Simulation summary

Formula	Symmetry	Method	Result	experimental value
zircon-type HfSiO₄	-	LDA	crystal density 7.130 g/cm3; ⟨d_NN⟩ 1.698 angstrom; unit cell dimension a 6.524 angstrom; lattice parameter c 5.922 angstrom; mean bond length at the Hf site for 8-fold coordination 2.165 angstrom	density 7 g/cm³ (tetragonal, 298 K), a = 6.569, c = 5.967 Å (zircon)
NbW2ZrSi4	Pm	r²SCAN	crystal density 9.035 g/cm3; ⟨d_NN⟩ 2.545 angstrom; unit cell dimension a 6.150 angstrom; b lattice parameter 4.036 angstrom; lattice parameter c 9.840 angstrom; β angle of the conventional unit cell 91.86 °	-
Hf3C2N	Immm	PBE	crystal density 12.95 g/cm3; ⟨d_NN⟩ 2.297 angstrom; unit cell dimension a 3.263 angstrom; b lattice parameter 4.606 angstrom; lattice parameter c 9.788 angstrom; mean bond length at the N site for 6-fold coordination 2.313 angstrom	-
Si₅GeN₈	I4̄	PBEsol	crystal density 3.904 g/cm3; ⟨d_NN⟩ 1.750 angstrom; unit cell dimension a 6.500 angstrom; lattice parameter c 6.548 angstrom; mean bond length at the Ge site for 4-fold coordination 1.833 angstrom; mean bond length at the Si site for 4-fold coordination 1.750 angstrom	-
Ba3Ta2O8	R-3m	PBEsol	crystal density 6.649 g/cm3; ⟨d_NN⟩ 2.035 angstrom; unit cell dimension a 6.045 angstrom; lattice parameter c 21.35 angstrom; mean bond length at the Ta site for 4-fold coordination 1.856 angstrom	-
SnZrNa₄Se₆	P1	PBEsol	crystal density 4.390 g/cm3; ⟨d_NN⟩ 2.706 angstrom; unit cell dimension a 5.883 angstrom; b lattice parameter 6.901 angstrom; lattice parameter c 8.515 angstrom; mean bond length at the Sn site for 4-fold coordination 2.633 angstrom	-
BiPt₂La₂Sb	P4̄m2	PBEsol	crystal density 10.47 g/cm3; ⟨d_NN⟩ 2.940 angstrom; mean bond length at the Bi site for 4-fold coordination 2.989 angstrom; mean bond length at the Sb site for 4-fold coordination 2.915 angstrom	-
TaZr₃Si₂Ge₂	Fmmm	PBE	crystal density 7.489 g/cm3; ⟨d_NN⟩ 2.718 angstrom; unit cell dimension a 7.635 angstrom; b lattice parameter 7.741 angstrom; lattice parameter c 9.846 angstrom; mean bond length at the Zr site for 4-fold coordination 2.718 angstrom	-
L12 Pd₃Ag	-	PBE	crystal density 11.19 g/cm3; ⟨d_NN⟩ 2.819 angstrom; unit cell dimension a 3.987 angstrom; mean bond length at the Ag site for 12-fold coordination 2.819 angstrom; mean bond length at the Pd site for 12-fold coordination 2.819 angstrom	-
Nb₈C₇N	P3̄m1	PBE	crystal density 7.818 g/cm3; ⟨d_NN⟩ 2.225 angstrom; unit cell dimension a 6.197 angstrom; lattice parameter c 5.373 angstrom; mean bond length at the N site for 6-fold coordination 2.257 angstrom; mean bond length at the C site for 6-fold coordination 2.234 angstrom	-
Zn₄TeSe₃	P4̄3m	PBEsol	crystal density 5.469 g/cm3; ⟨d_NN⟩ 2.476 angstrom; unit cell dimension a 5.750 angstrom; mean bond length at the Te site for 4-fold coordination 2.578 angstrom; mean bond length at the Se site for 4-fold coordination 2.462 angstrom	-
Ni₂PdPtSi₃Ge	Pm	PBEsol	crystal density 8.804 g/cm3; ⟨d_NN⟩ 2.342 angstrom; unit cell dimension a 5.396 angstrom; b lattice parameter 3.439 angstrom; lattice parameter c 5.851 angstrom; β angle of the conventional unit cell 90.05 °	-
GaScN₂	Pmmn	PBEsol	crystal density 5.729 g/cm3; ⟨d_NN⟩ 2.130 angstrom; unit cell dimension a 3.082 angstrom; b lattice parameter 4.438 angstrom; lattice parameter c 6.047 angstrom; mean bond length at the Ga site for 6-fold coordination 2.154 angstrom	-
Sn₂S₃Te	Pm	PBE+D3(BJ)	crystal density 5.159 g/cm3; ⟨d_NN⟩ 2.649 angstrom; unit cell dimension a 6.562 angstrom; b lattice parameter 3.745 angstrom; lattice parameter c 12.09 angstrom; β angle of the conventional unit cell 91.50 °	-
Li4Zn4AsP3	P-43m	PBE	crystal density 3.887 g/cm3; ⟨d_NN⟩ 2.504 angstrom; unit cell dimension a 5.802 angstrom; mean bond length at the As site for 8-fold coordination 2.543 angstrom; mean bond length at the P site for 8-fold coordination 2.502 angstrom	-
Mo₂WHf₅N₈	Pm	LDA	crystal density 13.36 g/cm3; ⟨d_NN⟩ 2.184 angstrom; unit cell dimension a 5.099 angstrom; b lattice parameter 5.698 angstrom; lattice parameter c 5.906 angstrom; β angle of the conventional unit cell 90.11 °	-
Ge₃Sn₃N₈	C2	PBE	crystal density 6.078 g/cm3; ⟨d_NN⟩ 1.906 angstrom; unit cell dimension a 10.11 angstrom; b lattice parameter 7.253 angstrom; lattice parameter c 7.070 angstrom; β angle of the conventional unit cell 133.7 °	-
Zn₂Mg₂STe₃	Pmm2	PBEsol	crystal density 4.423 g/cm3; ⟨d_NN⟩ 2.535 angstrom; unit cell dimension a 4.257 angstrom; b lattice parameter 8.645 angstrom; lattice parameter c 6.062 angstrom; mean bond length at the Zn site for 4-fold coordination 2.579 angstrom	-
Hg₂SeS	P4̄m2	PBEsol	crystal density 7.834 g/cm3; ⟨d_NN⟩ 2.582 angstrom; mean bond length at the S site for 4-fold coordination 2.560 angstrom; mean bond length at the Se site for 4-fold coordination 2.647 angstrom	-
SnGeTe₂	Pmn2₁	rev-vdW-DF2	crystal density 6.184 g/cm3; ⟨d_NN⟩ 2.886 angstrom; unit cell dimension a 4.316 angstrom; b lattice parameter 11.96 angstrom; lattice parameter c 4.647 angstrom; mean bond length at the Te site for 3-fold coordination 2.915 angstrom	-
Nb₂ScLaO₈	Cm	PBEsol	crystal density 5.208 g/cm3; ⟨d_NN⟩ 1.966 angstrom; unit cell dimension a 14.91 angstrom; b lattice parameter 3.877 angstrom; lattice parameter c 5.504 angstrom; β angle of the conventional unit cell 94.16 °	-
WTiAg₂O₆	R3	PBE	crystal density 7.498 g/cm3; ⟨d_NN⟩ 1.974 angstrom; unit cell dimension a 5.501 angstrom; lattice parameter c 13.78 angstrom; mean bond length at the Ag site for 6-fold coordination 2.577 angstrom	-
ZnCd₃Te₂Se₂	Cmm2	PBE	crystal density 5.419 g/cm3; ⟨d_NN⟩ 2.636 angstrom; unit cell dimension a 8.888 angstrom; b lattice parameter 8.949 angstrom; lattice parameter c 6.285 angstrom; mean bond length at the Te site for 4-fold coordination 2.795 angstrom	-
Al₄ZnCdO₈	C2/m	PBE	crystal density 4.732 g/cm3; ⟨d_NN⟩ 1.887 angstrom; unit cell dimension a 10.10 angstrom; b lattice parameter 5.959 angstrom; lattice parameter c 5.802 angstrom; β angle of the conventional unit cell 123.7 °	-
Zr₃HfZn₄O₁₂	R3	PBEsol	crystal density 6.502 g/cm3; ⟨d_NN⟩ 2.009 angstrom; unit cell dimension a 5.286 angstrom; lattice parameter c 28.68 angstrom; mean bond length at the Zr site for 6-fold coordination 2.102 angstrom; mean bond length at the Hf site for 6-fold coordination 2.081 angstrom	-
zinc-blende SiGe	-	PBEsol	crystal density 3.936 g/cm3; ⟨d_NN⟩ 2.399 angstrom; mean bond length at the Ge site for 4-fold coordination 2.399 angstrom; mean bond length at the Si site for 4-fold coordination 2.399 angstrom	-
CdCs₂F₄	I4/mmm	PBE	crystal density 4.825 g/cm3; ⟨d_NN⟩ 2.479 angstrom; unit cell dimension a 4.583 angstrom; lattice parameter c 14.88 angstrom; mean shortest distance from F to any other atom 2.269 angstrom	-
TiHfO₄	I4₁/a	PBEsol	crystal density 7.631 g/cm3; ⟨d_NN⟩ 1.896 angstrom; unit cell dimension a 4.940 angstrom; mean bond length at the Ti site for 4-fold coordination 1.848 angstrom	TiHfO4 (Pbcn): density 7.21 g/cm³
Mg₃AuAg₂Y₃	Amm2	r²SCAN	crystal density 6.015 g/cm3; ⟨d_NN⟩ 2.886 angstrom; unit cell dimension a 4.567 angstrom; b lattice parameter 13.03 angstrom; lattice parameter c 6.981 angstrom; mean bond length at the Ag site for 6-fold coordination 2.948 angstrom	-
Be₄Te₃Se	P4̄3m	PBEsol	crystal density 4.979 g/cm3; ⟨d_NN⟩ 2.329 angstrom; unit cell dimension a 5.496 angstrom; mean bond length at the Te site for 4-fold coordination 2.416 angstrom; mean bond length at the Se site for 4-fold coordination 2.277 angstrom	-
Cr₂MgSe₄	Fd3̄m	PBE	crystal density 4.741 g/cm3; ⟨d_NN⟩ 2.558 angstrom; unit cell dimension a 10.76 angstrom; mean bond length at the Mg site for 4-fold coordination 2.573 angstrom	-
SnGeSi2C4	Pm	PBEsol	crystal density 5.085 g/cm3; ⟨d_NN⟩ 1.924 angstrom; mean bond length at the Sn site for 4-fold coordination 2.097 angstrom; mean bond length at the Ge site for 4-fold coordination 1.983 angstrom	-